DFT results

According to WC, Ba₂ZnSbBi (space group Cmc2₁) (remark: doubtful: it includes the strain energy of another functional's geometry) has a formation enthalpy of -0.83 eV atom⁻¹. According to AM05, LaAu2Zn2 (space group I4/mmm) has a formation enthalpy of -0.46 eV atom⁻¹. At the GGA-PBEsol level, BaVP2 (space group P4/nmm) shows a formation enthalpy of -0.80 eV atom⁻¹. According to PET-OMat-S (machine-learned potential), Ti₃HfCN₃ (space group P4/mmm) has a formation enthalpy of -1.56 eV atom⁻¹. At the GGA-PBEsol level, Hg₂MgZn₃S₆ (space group Pm) shows a formation enthalpy of -0.67 eV atom⁻¹. According to rVV10, CS₂ (space group Cmce) has a formation enthalpy of 0.13 eV atom⁻¹. At the PET-MAD-S 1.6 (machine-learned potential) level, Ba₂AgAuIn (space group Imm2) shows a formation enthalpy of -0.57 eV atom⁻¹. At the HSE level, InGeBi (space group Cm) shows a formation enthalpy of 0.18 eV atom⁻¹. According to MS-B86bl, Pb₅Bi₂O₂ (space group P4/mmm) has a formation enthalpy of -0.29 eV atom⁻¹. At the SevenNet-0 (machine-learned potential) level, La₂CdO₄ (space group Cmce) shows a formation enthalpy of -2.65 eV atom⁻¹. According to LDA, Cd2Sn3O8 (space group C2/m) (remark: doubtful: it includes the strain energy of another functional's geometry) has a formation enthalpy of -1.71 eV atom⁻¹. According to PET-OMat-S (machine-learned potential), WMn₂GaB₄ (space group Pmmm) has a formation enthalpy of -0.27 eV atom⁻¹. As measured, V2C (phase not stated) has a formation enthalpy of -147.28 kJ/mol (298 K). According to TPSS, V2C (space group P-3m1) (remark: doubtful: it includes the strain energy of another functional's geometry) has a formation enthalpy of -0.54 eV atom⁻¹. At the PET-OMat-S (machine-learned potential) level, B20 CoGe (space group P2₁3) shows a formation enthalpy of -0.21 eV atom⁻¹. According to MS-PBEl, K2InGaTe4 (space group I-4) (I-4 order with 33% unlike pairs) (remark: doubtful: it includes the strain energy of another functional's geometry) has a formation enthalpy of -0.71 eV atom⁻¹. At the MACE-MPA-0 (machine-learned potential) level, Ca₂LaYMg₄Si₄ (space group C2/m) shows a formation enthalpy of -0.41 eV atom⁻¹. According to RPA@r2SCAN, TlTe2 (space group C2/m) (remark: doubtful: it includes the strain energy of another functional's geometry) has a formation enthalpy of -0.05 eV atom⁻¹. According to GGA-PBEsol, Ti₂Si₃C₅ (space group I4̄m2) has a formation enthalpy of -0.14 eV atom⁻¹. According to SevenNet-l3i5 (machine-learned potential), SnTe₂ (space group P6₃mc) (remark: doubtful: it includes the strain energy of another functional's geometry) has a formation enthalpy of -0.08 eV atom⁻¹. Measurements on MnSn2 (I4/mcm) find a formation enthalpy of -27.4 kJ/mol (tetragonal, 298 K). According to r²SCAN, MnSn₂ (space group I4/mcm) (remark: doubtful) has a formation enthalpy of 0.03 eV atom⁻¹. According to TPSS, Ni₂CuGa (space group P4/mmm) (remark: doubtful: it includes the strain energy of another functional's geometry) has a formation enthalpy of -0.31 eV atom⁻¹. According to PET-MAD-S 1.6 (machine-learned potential), Cu₂ZnGeSTe₃ (space group Aem2) has a formation enthalpy of -0.28 eV atom⁻¹. According to HSE, Ga₂AlB₂As₅ (space group R3m) (R3m-type order, 10% pairs of dissimilar atoms) has a formation enthalpy of -0.16 eV atom⁻¹. At the r2SCAN+D3(BJ) level, CuGeO3 (space group R3c) (remark: doubtful: it includes the strain energy of another functional's geometry) shows a formation enthalpy of -1.30 eV atom⁻¹.